Calculated properties

With HSE12, we obtain for Hg<sub>3</sub>ZnTe<sub>4</sub> in Amm2 a calculated band gap of 0.6 eV.
Calculations on Cu<sub>2</sub>GeS<sub>3</sub> in Imm2 (+2.4% uniaxial deformation along [001]) with r2SCAN yield an energy relative to the unstrained cell of 1.880 meV/atom and a uniaxial stress, positive in tension of 1.427 GPa.
With SevenNet-l3i5 (machine-learned potential), we obtain for Pb<sub>2</sub>CdS<sub>2</sub>Se in Cm an energy of formation of -0.5 eV/atom.
Calculations on Mg<sub>4</sub>PtCu in I422 with r2SCAN yield a lowest optical phonon at the zone centre (negative if imaginary) of 120.2 cm⁻¹.
Calculations on MgSc2Ga in Fm-3m with SevenNet-l3i5 (machine-learned potential) yield a volume of 21 Å³/atom.
With PET-OMat-S (machine-learned potential), we obtain for CaLaAg<sub>2</sub>As<sub>2</sub> in P-3m1 a lowest optical phonon at the zone centre (negative if imaginary) of 39.64 cm⁻¹.
Calculations on Sn<sub>5</sub>GeSi<sub>4</sub>C<sub>2</sub> in Cm with r2SCAN yield a lowest optical phonon at the zone centre (negative if imaginary) of 64.09 cm⁻¹.
With r2SCAN, we obtain for BeHg<sub>4</sub>Se<sub>5</sub> in I-4 (-1% isotropic strain within the (001) plane) a volume of 26 Å³/atom.
Calculations on PbZn<sub>3</sub>Se<sub>2</sub>STe in Cm (with the lattice vectors of CdZn<sub>3</sub>Se<sub>2</sub>STe) with r2SCAN yield a lowest optical phonon at the zone centre (negative if imaginary) of 22.66 cm⁻¹.
With r2SCAN, we obtain for Cs<sub>2</sub>S<sub>2</sub>O<sub>5</sub> in P1 (remark: doubtful) a mean electron mass of 3.06 m_e.
With r²SCAN+rVV10, we obtain for Mg<sub>2</sub>ScTaO<sub>6</sub> in R3 ((0001) biaxial strain, ε<sub>∥</sub> = +1.5%, ε<sub>⊥</sub> = 0) an energy relative to the unstrained cell of 6.624 meV/atom and a mean in-plane stress, positive in tension of 6.292 GPa.
With PBEsol, we obtain for SiC in I2<sub>1</sub>2<sub>1</sub>2<sub>1</sub> (at p = 10 GPa) a lowest optical phonon at the zone centre (negative if imaginary) of 211.9 cm⁻¹.
With PBEsol, we obtain for Sc<sub>5</sub>AgSe<sub>8</sub> in F-43m (remark: doubtful) a mean electronic relative permittivity of 8.868 and a long-wavelength refractive index (mean over directions) of 2.978.
With PBEsol, we obtain for Ti<sub>4</sub>CoNi<sub>7</sub> in P2/m (remark: doubtful: the cell and its end members may not have kept one structure) an energy of mixing from TiCo2 and TiNi2 in the Fd-3m structure of -1.144 meV/atom.
Calculations on Ir<sub>6</sub>SiGe in I-42m (+1.5% uniaxial deformation along [001]) with PBEsol (remark: without LO-TO splitting) yield a top optical phonon of 398 cm-1.
With r2SCAN, we obtain for BSb in F-43m a calculated band gap of 0.9 eV.
Calculations on GdSnN in P4/nmm (at 2 GPa) with PBEsol+SOC yield a density of states within about 0.2 eV of the Fermi level of 0.478 states/eV per atom, a largest spin moment on one atom of 6.648 μB and a largest orbital moment on one atom, in size of 0.010 μB.
Calculations on CaAuSb in P6<sub>3</sub>mc (+2.4% uniaxial deformation along [1-100]) with r2SCAN (remark: doubtful: two programs disagree under PBEsol) yield a longest distance from Au to its first shell of neighbours of 3.505 Å.
Calculations on ZrTi<sub>2</sub>Ag in P4/mmm with LDA yield a volume of 17 Å³/atom.
With PBEsol, we obtain for TaNbW<sub>2</sub>Mo<sub>8</sub> in P-1 an energy of formation of -0.1 eV/atom.
Calculations on Cs2RbMg3H9 in R-3m (-1% uniaxial strain along [11-20]) with PBEsol (remark: without LO-TO splitting) yield a top optical phonon of 1287 cm-1.
With PBEsol, we obtain for WCuPtNi in I-4m2 a bulk modulus of 270 GPa.
With r2SCAN, we obtain for La<sub>3</sub>YS<sub>6</sub> in P3m1 (remark: without LO-TO splitting) a top optical phonon of 292 cm-1.
Calculations on Mo<sub>2</sub>Cr<sub>3</sub>Fe in R-3m (+1.5% uniaxial deformation along [11-20]) with r2SCAN yield a lowest optical phonon at the zone centre (negative if imaginary) of 119.2 cm⁻¹.